{"formula": "CoCr2Se4", "sg": "C2/m", "case": "-1.5% biaxial strain in the (001) plane", "xc": "PBEsol+DMFT", "largest lasting moment of a d shell in the paramagnet [μB]": 3.033, "largest instantaneous moment of a d shell [μB]": 3.312}
{"formula": "barium nickel oxide Ba2Ni3O8", "sg": "No. 12", "xc": "BEEF-vdW", "remark": "doubtful", "hole mass (harmonic mean over directions) [m_e]": 4.562}
{"formula": "Si3C2Sn", "sg": "No. 156", "xc": "PBEsol", "elastic Debye temperature [K]": 541.3}
{"formula": "titanium vanadium nitride Ti4VN4", "sg": "No. 87", "xc": "r2SCAN", "density of states within about 0.2 eV of the Fermi level [states/eV per atom]": 0.435, "shear modulus (Hill average) [GPa]": 162.8, "Young's modulus (Hill average) [GPa]": 401.9, "elastic constant C11 [GPa]": 482.8, "elastic constant C12 [GPa]": 166.0, "elastic constant C13 [GPa]": 112.0}
{"formula": "PbTiGe2O7", "sg": "No. 5", "xc": "SevenNet-0 (machine-learned potential)", "formation energy [eV/atom]": -2.0}
{"formula": "Mo-Pt-Cd compound MoPt2Cd", "sg": "No. 123", "xc": "LDA", "volume [Å³/atom]": 15}
{"formula": "La-Zn-Mg compound La4Zn2Mg", "sg": "No. 166", "xc": "AM05", "density of states within about 0.2 eV of the Fermi level [states/eV per atom]": 1.238}
{"formula": "CH8N4O4Te", "sg": "P-1", "case": "-1% biaxial strain in the (100) plane", "xc": "rVV10", "remark": "doubtful: the cell isn't fully relaxed", "electron effective mass [m_e]": 1.01}
{"formula": "AuAl3In2Se8", "sg": "P-4", "xc": "mBJ", "electron effective mass [m_e]": 0.25}
{"formula": "K5AuO2Se", "sg": "No. 123", "xc": "HSE06", "computed smallest direct gap [eV]": 2.753}
{"formula": "InScGe2O7", "sg": "No. 5", "case": "on the lattice of YScGe2O7", "xc": "r2SCAN", "transverse speed of sound in a polycrystal [km/s]": 3.372, "elastic Debye temperature [K]": 475.9}
{"formula": "Ga4Al4Se7S", "sg": "No. 156", "xc": "PET-MAD-S 1.6+D3(BJ) (machine-learned potential)", "shear modulus (Hill average) [GPa]": 20.59, "Young's modulus (Hill average) [GPa]": 51.68, "elastic constant C11 [GPa]": 101.4, "elastic constant C12 [GPa]": 27.23, "elastic constant C13 [GPa]": 10.82, "elastic constant C33 [GPa]": 45.56}
{"formula": "rubidium silver copper telluride Rb2AgCuTe2", "sg": "No. 187", "xc": "r2SCAN", "electron effective mass [m_e]": 0.12}
{"formula": "HfO (hafnium monoxide)", "sg": "No. 109", "xc": "WC", "density of states within about 0.2 eV of the Fermi level [states/eV per atom]": 0.202, "mean Fermi velocity [10⁵ m/s]": 2.336}
{"formula": "SeO2 (selenium(IV) oxide)", "sg": "No. 26", "case": "-2% biaxial strain in the (010) plane", "xc": "r2SCAN+D3(BJ)", "electron effective mass [m_e]": 1.47}
{"formula": "palladium platinum iron telluride PdPtFeTe6", "sg": "No. 149", "xc": "PBEsol", "density of states within about 0.2 eV of the Fermi level [states/eV per atom]": 0.616, "spin polarisation near the Fermi level [%]": -20.75, "largest spin moment on one atom [μB]": 0.440}